{"formula": "CaPdTeO₆", "sg": "#163", "case": "T = 300 K", "xc": "r2SCAN", "median speed (heat carriers along the best direction) [km/s]": 2.6, "median lifetime (heat carriers along the best direction) [ps]": 13}
{"formula": "DySI", "sg": "#59", "case": "T = 300 K", "xc": "r²SCAN+rVV10", "median speed (heat carriers along the best direction) [km/s]": 1.3, "median lifetime (heat carriers along the best direction) [ps]": 9.2}
{"formula": "Ba₂MnO₄", "sg": "#139", "case": "T = 300 K", "xc": "r²SCAN+U", "median speed (heat carriers along the worst direction) [km/s]": 2.2, "median lifetime (heat carriers along the worst direction) [ps]": 11}
{"formula": "HgMoO4", "sg": "C2/c", "case": "at 600 K", "xc": "r2SCAN", "median speed (heat carriers along the best direction) [km/s]": 1.7, "median lifetime (heat carriers along the best direction) [ps]": 4.3}
{"formula": "CaGaAlSe₄", "sg": "#125", "case": "T = 600 K", "xc": "r²SCAN+rVV10", "median speed (heat carriers along the best direction) [km/s]": 1.8, "median lifetime (heat carriers along the best direction) [ps]": 4.2}
{"formula": "Li₂PdO₂", "sg": "#71", "case": "T = 600 K", "xc": "r2SCAN", "median speed (heat carriers along the best direction) [km/s]": 3.5, "median lifetime (heat carriers along the best direction) [ps]": 2.9}
{"formula": "NaGdSe₂", "sg": "#166", "case": "T = 600 K", "xc": "r²SCAN+rVV10", "median speed (heat carriers along the worst direction) [km/s]": 1.1, "median lifetime (heat carriers along the worst direction) [ps]": 5.7}
{"formula": "WMoSe₃S", "sg": "#187", "case": "T = 300 K", "xc": "r²SCAN+rVV10", "median speed (heat carriers along the best direction) [km/s]": 2.4, "median lifetime (heat carriers along the best direction) [ps]": 52}